DFT-r2SCAN predicts that Ti on Zr's site next to interstitial F in monoclinic ZrO2 [P21/c] (charge -1, atom: F with 3 Zr at 2.22 to 2.34 Å and 6 O at 2.29 to 2.63 Å, part of the defect) has a ground-state Bader charge of F of -0.80 e.

r2SCAN on r2SCAN+rVV10 geometries predicts that a surface F atom (bonded to Al, and to In of the adsorbate; 0.1 Å below the adsorbate-free surface's top heavy atom; one of 2 alike) beside reacted InMe3 (split into C2H6In (on Al and F) and CH3 (on Al)) on AlN(0001) with 0.75 F per top-layer Al atom (coverage = 1.00/nm2) (remark: the slab has an unscreened polarization field; other products may be lower) has a Bader charge on F in the ground state of -0.85 e, a F Bader charge (core-hole state, incl. hole charge) of -0.05 e and a max–min spread in initial-state F 1s chemical shifts among like atoms of 0.06 eV.

r2SCAN on r2SCAN+rVV10 geometries gives an F atom (in C5H4F3O2, which has no bond to the surface; bonded to C; one of 3 alike) of reacted trifluoroacetylacetone (enol) (split into C5H4F3O2 (with no bond to the surface) and H (on N)) on β-Si3N4(0001) with 6.0 NH2 and 6.0 NH per nm² (coverage 0.67 per nm²) (remark: other products may be lower) a Bader charge on F in the ground state of -0.68 e, a F Bader charge (core-hole state, incl. hole charge) of 0.05 e, a Bader electrons gained by the adsorbate upon core-hole creation (overestimates the charge transfer) of 0.05 and a max–min spread in initial-state F 1s chemical shifts among like atoms of 0.06 eV.